pair of neutral Cd and Ir atoms in vacuum, for the lowest state found, signed by the polarity of the iridium end
functional: scalar-relativistic r2SCAN
dipole moment with the atoms 1.5 Å apart: 0.54 D
dipole moment with the atoms 1.6 Å apart: 0.04 D
dipole moment with the atoms 1.8 Å apart: -1.05 D
dipole moment with the atoms 2 Å apart: -1.96 D
dipole moment with the atoms 2.2 Å apart: -0.34 D
dipole moment with the atoms 2.4 Å apart: -0.64 D

C* on W(110), C areal density 1.8 nm⁻², minimum-energy site
functional: rev-vdW-DF2
C vib. freq. (fixed host, min. of 3 modes): 184 cm⁻¹
ν_mid(C) (middle of 3 modes, fixed host): 584 cm⁻¹
ν_max(C) (highest of 3 modes, fixed host): 654 cm⁻¹

the aqueous oxidation of the Si-Si bond of Si(SiH3)2F-SiH3 (a cluster model of silicon) by peracetic acid, 3 further explicit waters, etchant at 1 mol/L, multistep oxidation
functional: r2SCAN-D4/SMD//B3LYP-D4
remark: this method missed its lab check
Gibbs free energy of association of the separated reactants into the reactant complex at 25 °C: 25.9 kJ/mol
ΔG(INT) vs. separated reactants (adduct, 25 °C): 38.3 kJ/mol
relative Gibbs energy of TS2 at 25 °C (forming Si–O, breaking Si–Si and O–O, 2 H transfers, separated reactants = 0): 36.2 kJ/mol
free energy of the product complex with respect to the isolated reactants at 25 °C: -480.6 kJ/mol

oxygen vacancy in amorphous indium–gallium–zinc oxide (In:Ga:Zn atomic ratio 1:4:1)
functional: DD-PBE0
remark: a learned potential made the glass; not checked against measurements
standard deviation over samples of the +2/0 occupancy level, each charge at its most stable site: 0.19 eV

corundum-type gallium oxide, P incorporated on the Ga sublattice, BTE-RTA, T = 300 K, q = +2, n_def = 1e20 cm⁻³, carrier-phonon scattering not included
functional: HSE06 (partly with r2SCAN force constants) + T-matrix and Boltzmann transport
remark: the same calculation in r2SCAN missed its lab check on dopants that give free carriers; the defect's scattering is probably a little low
phonon frequency f_50 at 50% of the accumulated κph: 2.5 THz
phonon mean free path at 50% cumulative thermal conductivity: 60 nm

free-standing slab model of the anatase (I41/amd) TiO2 (100) surface containing 8 cation layers, 2×1 slab, coverage of 7 HF per 72 Å² on each face
functional: PBEsol on r2SCAN+rVV10 geometries
remark: not checked against measurements
E_surf (mean of both faces, relative to the crystal and free HF at 0 K): -1.0 J/m2
ΔE_ads per HF vs. the bare slab (exothermic if negative): -1.094 eV

OH-terminated a-WO3 (4.1 OH/nm²) as a model for tungsten native oxide, reaction O-H* + Hf(NMe2)4 → O-Hf(NMe2)3* + HNMe2 (Hf(NMe2)4 = tetrakis(dimethylamido)hafnium) at a full inhibitor layer of trimethoxy(propyl)silane (bound by Si(nPr)(OMe)3 + H* → SiC5H13O2* + CH4O; 2.0 per nm²), less one molecule per cell,, 1.46 nm² periodic slab model
functional: rev-vdW-DF2//r2SCAN+rVV10
remark: not checked against measurements; from a constrained structure, not a true saddle; one patch of a glass that a learned potential made
transition-state energy relative to the separated reactants: -0.42 eV
barrier height measured from the adsorbed state: 0.59 eV
shift of the transition-state energy by the inhibitor, inhibited less uninhibited surface, each at its best site: 0.68 eV

3C-silicon carbide (F-43m, no. 216), Al incorporated on the Si sublattice complexed with B incorporated on the Si sublattice, 3C polytype, charge 0, Cs symmetry, atom: the defect's B, with 3 C as neighbours
functional: r2SCAN
largest principal self-force constant with all other atoms frozen: 21.7 eV/Å²
intermediate principal value of the onsite force-constant tensor Φii (all other atoms clamped): 20.0 eV/Å²
self-force constant along the softest principal axis with the rest of the lattice frozen: 10.1 eV/Å²

aqueous-phase scission of the indium–oxygen bond in In(OH)2(H2O)-OIn(OH)2(H2O) (a molecular model for In2O3) by HF, 3 additional explicit H₂O, etchant at 1 mol L⁻¹, path starting with binding of the new group at the metal center
functional: r2SCAN-D4/SMD//B3LYP-D4
remark: this method missed its lab check; includes the metal's uptake of water; the metal may hold too few waters; forms with a further bridge, which can be much lower, were left out
Gibbs free energy of association of the separated reactants into the reactant complex at 25 °C: -74.3 kJ/mol
Gibbs free energy of the first transition state (In-F bond formation) relative to the separated reactants at 25 °C: -36.4 kJ/mol
Gibbs free energy of the intermediate (bond intact, new non-water ligand on the metal) relative to the separated reactants at 25 °C: -94.5 kJ/mol
ΔG of TS2 vs. separated reactants (In–O cleavage, 25 °C): -36.8 kJ/mol
free energy of the product complex with respect to the isolated reactants at 25 °C: -51.1 kJ/mol

gas-phase dissociative ionization e⁻ + Ga(NEt2) → Ga⁺ + NEt2 + 2 e⁻
functional: CCSD(T)//ωB97X-D3(BJ)
remark: not checked against measurements
0 K thermochemical threshold energy: 9.15 eV

the gas-phase reaction Si(NiPr2)(OMe)3 → Si(NHiPr)(OMe)3 + propene
functional: CCSD(T)//PBE0-D3(BJ)
remark: not checked against measurements
ΔH(298 K) of reaction: 60.8 kJ/mol

organosilicate glass (SiCOH) with CH2 as a quarter of its bridges (modelled as Si32C16O48H32), reaction Si-O + HBr → Si-Br + H-O of one molecule with one Si-O bond, mean over 3 typical bonds
functional: r2SCAN on r2SCAN+rVV10 geometries
remark: the same calculation in r2SCAN+rVV10 missed its lab check on reaction energies; the glass is a bond-switching model; at some sites the attacked bond doesn't fully break
reaction energy relative to the gas-phase molecule and the pristine glass (negative = exothermic): 1.39 eV